* La2YScO [P4/mmm]: r2SCAN+rVV10 reflectance at 450 nm 57 %, reflectance at 550 nm 58 %, reflectance at 633 nm 60 %, reflectance at 650 nm 60 %
* orthorhombic V₅Ru₆Ga [Cmmm]: r2SCAN enthalpy of formation -0.39 eV/atom
* La2RhIr4Ge3 [P-4m2]: r2SCAN computed Eg^SOC 0.00 eV
* rhombohedral CoPd₂Cu [R3̄m]: r2SCAN C_abs/V of a small sphere in water (400–700 nm) 15 μm²/μm³, C_abs/V of a small sphere in water (700–1350 nm) 3.8 μm²/μm³
* hexagonal Hf₆PdSn₂ [P6̄2m]: r2SCAN ρλ product along the least favorable axis 53.4 ×10⁻¹⁶ Ω m²
* rhombohedral Ca₂AgOsO₆ [R3]: r2SCAN ρλ product along the least favorable axis 146 ×10⁻¹⁶ Ω m², current spin polarization 100 %
* tetragonal SrNiIn₆ [P4/mmm]: r2SCAN C_abs/V of a small sphere in water (400–700 nm) 12 μm²/μm³, C_abs/V of a small sphere in water (700–1350 nm) 5.3 μm²/μm³
* orthorhombic Pb₂Sb₂S₅ [Pnma]: r2SCAN+rVV10 Pugh's ductility index (B/G) 2.23, speed of sound (longitudinal) 3.07 km s⁻¹, transverse sound velocity 1.62 km s⁻¹, average sound velocity 1.82 km s⁻¹, Debye characteristic temperature 185 K, κph,min 0.41 W/m-K
* tetragonal Pd₂Cu₃ [P4/mmm]: r2SCAN bare Drude plasma energy 5.80 eV, LSPR quality factor −ε′/ε″ (λ = 633 nm) 0.56, solar absorptance of an opaque sample 33 %, visible light transmission (VLT) through a 10 nm film 27 %, spectral width of the hyperbolic regime 0.00 eV, average interband dielectric loss factor ε″ over the 800–2500 nm band 32
* C7H16AgN3O4 [P-1]: r2SCAN+rVV10 enthalpy of formation -0.27 eV/atom
* trigonal Ge₂Sb₂Se₅ [P3̄m1]: r2SCAN+SOC valence-band spin splitting Δv 0.00 meV, valence-band spin-splitting constant 0.00 eV Å, CB spin splitting 0.00 meV, linear spin-splitting coefficient of the conduction band 0.00 eV Å
* hexagonal YCuO₃ [P6₃cm]: r2SCAN λ at the reflectance dip 450 nm, R at the reflectance dip 11 %
* triclinic Mn₅Sn(PO₄)₆ [P1]: r2SCAN+U enthalpy of formation -2.30 eV/atom
* YCu2Ge2 [P4/nmm]: r2SCAN ρλ product along the least favorable axis 17.1 ×10⁻¹⁶ Ω m²
* tetragonal ScPdIn₅ [P4/mmm]: r2SCAN principal component of the electric field gradient at the scandium site -0.80 ×10²¹ V/m², electric field gradient asymmetry η at the scandium nucleus 0.00, magnitude of e²qQ/h at the Sc site 4.27 MHz, maximum scandium nuclear quadrupole resonance (NQR) frequency 0.914 MHz
* triclinic TlIn₂AlF₆ [P1̄]: r2SCAN computed lowest direct bandgap including spin-orbit interaction 2.60 eV
* monoclinic C₈H₈N₂S₂ [P2₁/c]: HSE06 computed minimum direct band gap 3.15 eV, computed Eg^SOC 3.15 eV
* Ba2Au3InSb4 [P-4m2]: r2SCAN+rVV10 shortest Au–Sb distance 2.72 Å, shortest In–Sb distance 2.90 Å, shortest Ba–Sb distance 3.69 Å
* rhombohedral InSnSb [R3m]: r2SCAN+rVV10 interband imaginary permittivity ε″ at 3 eV 11, interband imaginary permittivity ε″ at 5 eV 4.0
* monoclinic Rb₃GdBr₆ [C2]: r2SCAN+rVV10 enthalpy of formation -2.02 eV/atom
* monoclinic Tl₄NpSe₄ [C2/m]: r2SCAN+rVV10 magnetisation μ0M 0.13 T
* Na2MgInF7 [Pnma]: r2SCAN enthalpy of formation -3.19 eV/atom
* monoclinic GeVSe₃ [P2₁/m]: r2SCAN+rVV10 stiffness coefficient c46 -2.2 GPa
* orthorhombic Y₂ScAu [Imm2]: r2SCAN mean Y Bader volume 21.1 Å^3, mean Sc Bader volume 19.8 Å^3, mean Au Bader volume 37.5 Å^3